Calculated properties

1. chalcopyrite LiGaTe2 (space group I-42d), Cd substituting for Ga, 1 in 10: DFT-PBEsol theoretical largest eigenvalue gap in the neighborhood of the Fermi level 1.710 eV, theoretical HOMO-LUMO gap 0.000 eV [expt.: undoped LiGaTe2 (chalcopyrite, I-42d): band gap 2.41 eV (single crystal, 298 K)]
2. monoclinic ordered Ge0.375Si0.625 (space group Cm, no. 8), substitutional Al impurity at the Ge site (site 3 of 3), x_Al = 16.7%: optB88-vdW theoretical largest eigenvalue gap in the neighborhood of the Fermi level 0.368 eV, theoretical HOMO-LUMO gap 0.000 eV
3. α-cristobalite GeO2 (space group P41212), neutral Ge vacancy, 24-atom cell: HSE06@PBE (remark: doubtful) theoretical largest eigenvalue gap in the neighborhood of the Fermi level 2.742 eV [expt.: undoped GeO2 (rutile, P42/mnm): band gap 4.68 eV]
4. tetragonal HfSnSiGeO8 (space group I-4m2, no. 119), neutral O monovacancy (3-fold site), 24-atom supercell: HSE06@PBE theoretical largest eigenvalue gap in the neighborhood of the Fermi level 2.123 eV, theoretical HOMO-LUMO gap 2.123 eV
5. trigonal ordered Cd0.5Zn0.5Te (space group P3m1, no. 156), substitutional Li impurity at the Cd site, 25% Li-doped, under -0.5% (0001) epitaxial strain: PBE+D3 theoretical largest eigenvalue gap in the neighborhood of the Fermi level 1.097 eV, theoretical HOMO-LUMO gap 0.000 eV
6. rhombohedral ordered SnS1.75Se0.25 (space group R3m, no. 160), neutral S on the Sn site (next to 6 S), 24-atom supercell: DFT-HSE06 theoretical largest eigenvalue gap in the neighborhood of the Fermi level 1.655 eV, theoretical HOMO-LUMO gap 1.655 eV
7. monoclinic In2Al2S5O (space group C2, no. 5), substitutional Sn impurity at the In site, x_Sn = 25%: DFT-PBEsol theoretical largest eigenvalue gap in the neighborhood of the Fermi level 0.414 eV, theoretical HOMO-LUMO gap 0.000 eV
8. rhombohedral scandium aluminum oxide ScAlO3 (space group R3c, no. 161), neutral H interstitial, 70-atom supercell: r2SCAN+D3(BJ)-ATM theoretical largest eigenvalue gap in the neighborhood of the Fermi level 5.280 eV, theoretical HOMO-LUMO gap 0.000 eV
9. monoclinic magnesium tin oxide MgSnO2 (space group Pm, no. 6): DFT-HSE06 theoretical largest eigenvalue gap in the neighborhood of the Fermi level 2.839 eV, theoretical HOMO-LUMO gap 2.839 eV
10. skutterudite IrSb3, neutral Ir on the Sb site, 32-atom supercell: DFT-HSE06 (remark: doubtful: the step to a band edge, which was taken from another method's bands, may not hold here) theoretical largest eigenvalue gap in the neighborhood of the Fermi level 0.690 eV, theoretical HOMO-LUMO gap 0.690 eV
11. tetragonal ordered Ge0.8Si0.2 (space group I-4m2, no. 119): DFT-r2SCAN theoretical largest eigenvalue gap in the neighborhood of the Fermi level 0.582 eV, theoretical HOMO-LUMO gap 0.582 eV [expt.: Ge0.8Si0.2 (alloy, Fd-3m): band gap 0.86 eV (single crystal)]
12. monoclinic BiSbO4 (space group C2/c), Pb substituting for Bi, 25% Pb: HSE06@PBE theoretical largest eigenvalue gap in the neighborhood of the Fermi level 2.347 eV, theoretical HOMO-LUMO gap 0.799 eV, total spin moment ms of the cell 0.999 Bohr magnetons, maximum atom-resolved spin moment 0.193 Bohr magnetons
13. monoclinic indium gallium aluminum phosphide In3Ga2AlP6 (space group Cm, no. 8), substitutional C impurity at the P site (site 4 of 6), on 1 of 18 sublattice sites: DFT-r2SCAN theoretical largest eigenvalue gap in the neighborhood of the Fermi level 1.431 eV, theoretical HOMO-LUMO gap 0.000 eV
14. MgZnO2 (space group P-4m2), Ga substituting for Zn, 25% Ga: revPBE theoretical largest eigenvalue gap in the neighborhood of the Fermi level 1.750 eV, theoretical HOMO-LUMO gap 0.000 eV [expt.: Mg0.5Zn0.5O (alloy): band gap 4.5 eV (film, metastable solid solution)]
15. ScAlN2 (space group C2/m), under +1% of biaxial strain in the (001) plane ({311} on the underlying cubic axes): DFT-HSE06 theoretical largest eigenvalue gap in the neighborhood of the Fermi level 1.869 eV, theoretical HOMO-LUMO gap 1.869 eV
16. orthorhombic Hf3N2O3 (space group Cmcm, no. 63): DFT-PBE theoretical largest eigenvalue gap in the neighborhood of the Fermi level 3.309 eV, theoretical HOMO-LUMO gap 3.309 eV
17. GeSi3O8 (space group Cmmm), P substituting for O (site 1 of 3), 1 in 16: DFT-PBE theoretical largest eigenvalue gap in the neighborhood of the Fermi level 0.841 eV, theoretical HOMO-LUMO gap 0.841 eV
18. monoclinic gallium scandium aluminum arsenide Ga4ScAlAs6 (space group Cm, no. 8), neutral As monovacancy (site 4 of 6), 36-atom supercell: DFT-HSE06 (remark: doubtful) theoretical largest eigenvalue gap in the neighborhood of the Fermi level 0.387 eV
19. tetragonal Bi2O2Se (space group I4/mmm, no. 139), substitutional P impurity at the O site, on 1 of 10 sublattice sites: PBEsol+D3 theoretical largest eigenvalue gap in the neighborhood of the Fermi level 0.204 eV, theoretical HOMO-LUMO gap 0.000 eV
20. triclinic ordered Cd0.5Zn0.5S0.2Te0.8 (space group P1, no. 1), neutral Zn monovacancy (site 5 of 5), 40-atom supercell: DFT-r2SCAN theoretical largest eigenvalue gap in the neighborhood of the Fermi level 0.625 eV, theoretical HOMO-LUMO gap 0.000 eV
21. trigonal CdZn5S3Se3 (space group P3m1, no. 156), substitutional Sb impurity at the S site (site 2 of 3), on 1 of 9 sublattice sites: DFT-HSE06 (remark: doubtful: a missing or small moment may come from starting with too little spin, or none) theoretical largest eigenvalue gap in the neighborhood of the Fermi level 1.704 eV, total spin moment ms of the cell 0.000 Bohr magnetons, maximum atom-resolved spin moment 0.000 Bohr magnetons
22. monoclinic InGa2P2As (space group Cm, no. 8), neutral As monovacancy, 36-atom supercell: DFT-HSE06 (remark: doubtful) theoretical largest eigenvalue gap in the neighborhood of the Fermi level 1.031 eV, total spin moment ms of the cell 0.494 Bohr magnetons, maximum atom-resolved spin moment 0.056 Bohr magnetons
23. orthorhombic ordered Sn0.5Ge0.5O2 (space group Pnc2, no. 30): HSE06@PBE theoretical largest eigenvalue gap in the neighborhood of the Fermi level 2.684 eV, theoretical HOMO-LUMO gap 2.684 eV
24. paraelectric CsH2PO4, substitutional Ge impurity at the P site, on 1 of 4 sublattice sites: revPBE+D3 theoretical largest eigenvalue gap in the neighborhood of the Fermi level 4.537 eV, theoretical HOMO-LUMO gap 0.135 eV